antiparallel bilayer of MgBr2 on ZrSe2 with its upper layer shifted 1/6 of the cell's long diagonal from AbC CbA stacking, sites lettered from the bottom, anions in capitals, strained to a common lattice, AbC AcB is at 1/3
functional: r²SCAN+rVV10
remark: not checked against measurements
energy measured from that of the AbC AcB stacking sequence: 39.57 meV per unit cell
interlayer distance between facing atomic planes: 3.581 angstrom
potential step ΔV (upper minus lower vacuum): 108.7 mV

cubic BAs in F-43m, Ni on B's site, net spin 3 μB at charge 0 and 2 μB at charge -1
functional: HSE06 hybrid DFT
remark: from an extrapolated curve; such barriers missed their lab check, and real ones can be far lower
classical electron-capture energy barrier from the crossing of the configuration-coordinate curves, initial charge 0: 1.95 eV

In atom inserted into amorphous TiSi, relaxed from the largest voids, mean over sites
functional: r2SCAN meta-GGA
remark: not checked against measurements; a learned potential made the glass
solution energy referenced to bulk In: 1.45 eV

solid Fe(C6H6O)(CO)3 (C6H6O has SMILES C=c1ccoc1=C), molecular crystal, space group P2/c, 4 formula units per primitive cell
functional: PBE0-D4//rev-vdW-DF2
remark: the same calculation in rev-vdW-DF2 missed its lab check on differences between like compounds
E_sub (no ZPE or thermal corrections): 73.6 kJ/mol
solid-to-gas enthalpy change at 298 K: 68.3 kJ/mol
ΔE_disp (D4 part of the static sublimation energy): 76.5 kJ/mol

bare Co(0001) surface, C atom (bonded to H and 2 C, and to Co of the surface) of intact adsorbed MgCp2, coverage 1.19 per nm²
functional: PBEsol ΔSCF on r²SCAN+rVV10 geometries
remark: not checked against measurements; partly dissociated, with a bond stretched by over 18%; at best metastable, as a reacted form is lower
core-level C 1s binding-energy shift (relative to C bonded to H, 2 C and Mg in gaseous MgCp2, after adding the adsorbate-free surface's work function): -0.45 eV

Cl occupying the oxygen site in amorphous 1:2:1 In-Ga-Zn oxide, at an O site originally bonded to Zn at 1.93 Å, Zn at 1.94 Å, Zn at 2.01 Å, Ga at 2.02 Å
functional: r2SCAN meta-GGA
remark: a learned potential made the glass; not checked against measurements; one site in one model
Fermi level, counted upwards from the conduction band minimum, at which the ion takes two electrons and parts into a neutral O vacancy and a distant ion (charge +1): 1.17 eV

dissociation of adsorbed SiF2N(CH3)2 into adsorbed N(CH3)2 and SiF2 on Ni/Si-terminated NiSi(010) (lattice parameters b < a < c)
functional: harmonic transition-state theory on r²SCAN+rVV10//rev-vdW-DF2
remark: the same calculation in rev-vdW-DF2 missed its lab check on barriers
log10(k1/s⁻¹), forward step, T = 200 °C: 6.6
log10(k1/s⁻¹), forward step, T = 300 °C: 7.7
log10(k1/s⁻¹), forward step, T = 400 °C: 8.5
log10 of the site-normalized backward rate constant in s⁻¹ at unit coverages, 300 °C: 7.4

2H-AlN, substitutional Zn on the Al site complexed with an Al vacancy, net spin 3 μB at charge +1 and 2 μB at charge 0
functional: HISS
remark: the same atoms are lower as another defect; the spin is unsure; may be a broken-symmetry spin state; such barriers missed their lab check, and real ones can be far lower
Eb (Marcus), hole capture, q = 0: 0.00 eV

Al1 Pt1 in P213, added Al atom, having taken the site of one Pt, which it pushed off
functional: r²SCAN + defect scattering theory
remark: not checked against measurements; only the initial slope, as a whole at.% may add far less; may not be converged with the cell's size; a host atom left its site as it relaxed
dρ_0/dc (c → 0): 67.6 μΩ cm per at.%

amorphous HfOF2, reaction Hf(CO)* + CO(g) → Hf(CO)2* at a top Hf atom (originally bonded to 6 F), 1.39 nm² cell
functional: rev-vdW-DF2//r²SCAN+rVV10
remark: not checked against measurements; a state may be metastable; one site of one small amorphous model
ΔE_rxn for the ligand-uptake step: -0.36 eV

2H-MoS2, substitutional Pt on the Mo site
functional: DD-RSH-CAM
classical nonradiative multiphonon (NMP) barrier for electron capture in charge state 0: 0.63 eV
emission maximum assuming radiative electron capture by a center of charge 0: 0.61 eV

Mn at the Mo(110)/β-Si3N4(0001) coincidence interface, one solute atom per 1.05 nm², matched at 15:2 surface cells, rotated by 19.5°, Si3N4 strained by 3.6% and 1.5%
functional: r2SCAN meta-GGA
remark: not checked against measurements; an idealized interface, with no sites tried inside the Si3N4; the fracture surfaces are metastable; the parted face has a broken bond, near which the guest sits; includes a transfer of charge that parted faces wouldn't have
solute free-surface segregation energy, Si3N4 fracture surface vs bulk Mo substitutional site (negative if favourable): -2.71 eV

surface reaction SiF4(a) → SiF3(a) + F(a) on the Si termination of Mo3Si(110) in the presence of 14.8 preadsorbed Si atoms per nm², 1.35 nm² cell
functional: optB88-vdW//rev-vdW-DF2
remark: the same calculation in rev-vdW-DF2 missed its lab check on clean surfaces' barriers; the layer has a lower arrangement that the search missed
transition-state energy relative to the adsorbed reactant: 1.03 eV
Ea,app (from the gas-phase reactant): 0.69 eV
ETS(covered) − ETS(clean), both relative to the gas phase: 0.32 eV

Fe monomer on bare GaN(10-10), unreacted with the surface
functional: DFT (PBEsol)
remark: the same calculation in r2SCAN+rVV10 missed its lab check; the intact adatom is only metastable
adatom binding energy Eb, free-atom reference (positive = bound): 2.85 eV

Ga substituting for As near the interface of Al2O3 with the cation-terminated In0.5Ga0.5As(001) surface, 2.6 Å into the In0.5Ga0.5As from interface 1, the upper cation-terminated (001) face of In0.5Ga0.5As against Al2O3, at a site bonded to 2 Ga + 2 In
functional: HISS
remark: one site in one model; shallow levels aren't counted; includes a wider rearrangement of the stack; its depth differs with its charge
equilibrium charge state with EF = E_VBM of In0.5Ga0.5As: 2 e
charge state with the lowest formation energy for EF at the CBM of In0.5Ga0.5As: 0.00 e

m-Hf0.5Zr0.5O2 (001) slab in vacuum (P21/c, 6 cation layers), Hf and Zr in alternate planes, 2×1 cell, bare, doped with 1 Zn for Hf and 1 O vacancy per 53 Å² cell, dopants in the outermost cation layer at the face with the lower vacuum level before doping
functional: one-shot HSE06 on r²SCAN+rVV10 orbitals and geometries
remark: not checked against measurements
Zn substitution energy, wurtzite ZnO in, monoclinic HfO2 out: -0.270 eV per Zn

gas-phase ion-pair formation e⁻ + Ni(vtms)(CO)3 → Ni(CO)3⁻ + SiMe3(vinyl)⁺ + e⁻, vtms: vinyltrimethylsilane
functional: B2GP-PLYP-D3(BJ)//ωB97X-D3(BJ)
remark: not checked against measurements; the double hybrid and the other functionals disagree; spin-contaminated
reaction threshold energy from thermochemistry at 0 K: 9.56 eV

reaction Al(CH3)(Cp)* → Al(Cp)* + CH3* on Al-terminated Ni2Al3(10-11)
functional: harmonic transition-state theory on rev-vdW-DF2
remark: this method missed its lab check on barriers; the barrier may be too low, as DFT didn't follow the whole path
log10(k1/s⁻¹), forward step, T = 200 °C: 9.5
log10(k1/s⁻¹), forward step, T = 300 °C: 10.3
log10(k1/s⁻¹), forward step, T = 400 °C: 11.0
log10 of the site-normalized backward rate constant in s⁻¹ at unit coverages, 300 °C: 5.6

Si2 Zr1 in Cmcm, P diffusing interstitially, at rest P takes a site of Si and pushes that atom out, at the highest saddle for diffusion in three dimensions, P next to 2 Si and 3 Zr
functional: r2SCAN meta-GGA
ħω of P (softer of two modes perpendicular to the path, fixed host): 49 meV
higher P vibrational frequency ħω normal to the jump path in a rigid host lattice: 58 meV

bare Ir(111), ordered monolayer of the alkyne C12H5F17 (R-C≡CH → RCC* + ½ H2, R = 1H,1H,2H,2H-perfluorodecyl)
functional: rev-vdW-DF2
remark: not checked against measurements; a thicker slab probably binds a little more strongly; a small difference, which magnifies errors
ΔE_rxn per additional molecule for a coverage change from 2.24 to 2.62 nm⁻² (exothermic if negative): -3.1 eV
ΔE_rxn per additional molecule for a coverage change from 2.62 to 3.14 nm⁻² (exothermic if negative): -2.3 eV

NbN in P-6m2, interstitial Fe
functional: optB86b-vdW on r²SCAN geometries
remark: not checked against measurements
solution energy of Fe relative to bulk Fe: 6.23 eV

encounter complex for gas-phase conversion of Ta(CH3)2I3 and Al(CH3)3 into Ta(CH3)3I2 and Al(CH3)2I by ligand exchange, singlet
functional: r²SCAN-D4//ωB97X-D3(BJ)
remark: not checked against measurements
ΔH(298 K) relative to separated reactants: -27.6 kJ/mol

the transition state in the aqueous cleavage of the Ge-H bond of Ge(GeH3)(SiH3)2-H (a cluster model of SiGe) by OH⁻, 3 further explicit waters, etchant at 1 mol/L, direct path with no adduct; at this point: Ge-O forms, Ge-H breaks and H transfer
functional: ωB97M-V/SMD//B3LYP-D4
Wiberg bond order (WBO) of the germanium–hydrogen bond to the leaving group: 0.14
IAO partial charge of the central Ge: 0.30 e
IAO partial charge of the leaving hydrogen atom: -0.29 e
Ge-O Wiberg bond order (forming bond): 0.59

Mg-for-S substitution in a freestanding 2H-phase WS2 monolayer
functional: rev-vdW-DF2
remark: such values missed their lab check
E(2+/+) - E_VBM: -0.58 eV
E_CBM - E(2+/+): 2.45 eV
ε(+2/+1) vs. vacuum: -6.51 eV
E(+/0) - E_VBM: 0.50 eV
donor ionization energy (+/0): 1.36 eV
ε(+1/0) vs. vacuum: -5.43 eV